Simulation summary

Within DFT (LDA), AlFeRh2 (P4/mmm) (FM configuration) is found to have a magnetization M of 1.03 μB per atom.
Within DFT (r2SCAN), GaNbZr (I4/mmm) (ε_[110] = +2%, uniaxial) is found to have an electronic DOS in a window of about ±0.2 eV centered on the Fermi energy of 0.828 states/eV per atom, an E_strain of 5.463 meV atom⁻¹ and a uniaxial stress (tension positive) of 4.862 GPa.
Within rVV10, C7H10O5 (P1) (1 GPa) is found to have a frequency of the lowest Γ-point optical mode (negative values denote imaginary frequencies) of 80.40 cm⁻¹.
Within DFT (r2SCAN), RhTa4 (I4/m) (-1.5% (001) biaxial strain) is found to have an a-axis length of 7.075 Å, a lattice parameter c of 3.378 Å, a D_calc of 16.24 g/cm^3, a mean nearest-neighbour (NN) spacing of 2.794 Å, a minimum first-shell coordination distance d_min of Ta of 2.794 Å and a longest center-to-vertex distance in the Ta coordination polyhedron of 2.812 Å.
ZrNb2Mn3 (I4/mmm) was studied in MACE-MPA-0 (machine-learned potential), where its E_form equals -0.12 eV atom⁻¹.
Within DFT (r2SCAN), Pd2SbZr (P63/mmc) is found to have a cell volume per atom of 18.7 Å^3/atom.
CGe2Si (R-3m) (2 GPa) was studied in DFT (LDA), where its electronic DOS in a window of about ±0.2 eV centered on the Fermi energy equals 0.204 states/eV per atom.
Within rVV10, C4H12Br4FeP (F-43m) (+2% biaxial strain in the (001) plane, other dimensions held) (remark: without LO-TO splitting) is found to have a highest-frequency Γ mode without LO–TO splitting of 3044 cm⁻¹.
CSi7 (Pm) (+3% (100) biaxial strain) was studied in Tersoff (force field), where its cell volume per atom equals 17.7 Å^3/atom.
Within DFT-PBEsol, AlAs5Ga6N2 (Cm) (ε_[010] = -2.4%, uniaxial) is found to have an E_strain of 4.286 meV atom⁻¹ and a uniaxial stress (tension positive) of -3.068 GPa.
Within optB88-vdW, As2Ba3OZn (P4/mmm) is found to have an effective mass of electrons of 0.32 mₑ.
Within DFT-PBEsol, ecandrewsite (zinc metatitanate) (under uniaxial strain of +1% in the [0001] direction, other dimensions fixed) is found to have a theoretical Eg (direct) of 3.044 eV. In experiments on unstrained ZnTiO3 (R-3), the band gap is 3.06 eV.
Ba2F2Fe2OSe2 (I4/mmm) was studied in PBEsol+SOC, where its electronic DOS in a window of about ±0.2 eV centered on the Fermi energy equals 0.353 states/eV per atom, its max. atomic spin moment ms equals 3.439 μB and its max. abs. orbital moment on a single atom equals 0.069 μB.
GeIr2Zn (Fm-3m) was studied in LDA (VWN), where its electronic DOS in a window of about ±0.2 eV centered on the Fermi energy equals 0.398 states/eV per atom.
Re3TaTi (Fmm2) (-3.6% (001) biaxial strain) was studied in PET-MAD-S 1.6 (machine-learned potential), where its E_strain equals 47.76 meV atom⁻¹ and its mean in-plane stress σ∥ (positive = tensile) equals -15.40 GPa.
Ag2CdSe3SiTe (Cm) was studied in DFT (r2SCAN), where its theoretical Eg (direct) equals 0.710 eV.
Ni3Sb4 (C2/m) was studied in DFT-PBEsol, where its cell volume per atom equals 18.2 Å^3/atom.
Within hybrid DFT (HSE06), Rb2LiAuH6 (I4/mmm) (+0.5% uniaxial strain along [100]) is found to have a theoretical Eg (direct) of 3.859 eV.
Within DFT (LDA), ordered NbTe0.25S1.75 (P3m1) (+2.25% shear, axes [11-20] and [0001]) is found to have a theoretical VBM–CBM gap of 0.00 eV.
Within PET-OMat-S (machine-learned potential), Ag2HfRb2Te4 (C2/m) (+2% (001) biaxial strain) is found to have a cell volume per atom of 33.6 Å^3/atom.
Within hybrid DFT (HSE06), CaHfO6Pb2 (F-43m) is found to have a D_calc of 8.526 g/cm^3 and an a-axis length of 8.281 Å.
Within rev-vdW-DF2, CdPb2SSe2 (I4mm) (+1.6% (001) biaxial strain) is found to have an electronic DOS in a window of about ±0.2 eV centered on the Fermi energy of 0.075 states/eV per atom.
Within DFT (r2SCAN), W2TiVO8 (Cmmm) (remark: not the ground state) is found to have an E_form of -2.57 eV atom⁻¹.
MnS3Sn (P21/m) (ferromagnetic (010) planes stacked antiferromagnetically) was studied in r²SCAN+rVV10, where its max. atomic spin moment ms equals 4.017 μB.
Within hybrid DFT (HSE06), Cu2CdSnSe4 (Pmm2) (remark: doubtful: it includes the strain energy of another functional's geometry) is found to have an E_form of -0.46 eV atom⁻¹.
Within TASK, AgCdPS4 (I-4) is found to have a harmonic mean of the directional hole effective masses of 0.854 mₑ.
silica (SiO2) (P6322) (ε_[1-100] = -3%, uniaxial) was studied in hybrid DFT (HSE06) (remark: doubtful: the cells may differ in a second way, such as a distortion that only some of them made, so their differences needn't come from the stated change), where its theoretical VBM–CBM gap equals 7.40 eV. In the lab, unstrained SiO2 (amorphous, fused silica) shows a band gap of 9.0 eV (298 K).
Within DFT (r2SCAN), Al2InP3 (Imm2) is found to have a cell volume per atom of 22.0 Å^3/atom.
Within DFT (r2SCAN), MgPbSn2Te4 (Imma) (Imma ordering, 62% unlike pairs) is found to have a cell volume per atom of 31.7 Å^3/atom.
BiCu3O4 (P63/mmc) was studied in PBEsol+DMFT, where its theoretical VBM–CBM gap equals 0.00 eV.
BiGaPt2Zr2 (I-42d) was studied in hybrid DFT (HSE06), where its a-axis length equals 6.338 Å, its lattice parameter c equals 12.63 Å, its D_calc equals 11.14 g/cm^3, its mean nearest-neighbour (NN) spacing equals 2.680 Å, its minimum first-shell coordination distance d_min of Zr equals 2.649 Å and its longest center-to-vertex distance in the Zr coordination polyhedron equals 3.234 Å.
Within HSE06+D3(BJ), C6H9N3S2 (P21) (+1.5% (001) biaxial strain) (remark: doubtful: the cell isn't fully relaxed) is found to have a theoretical VBM–CBM gap of 2.86 eV.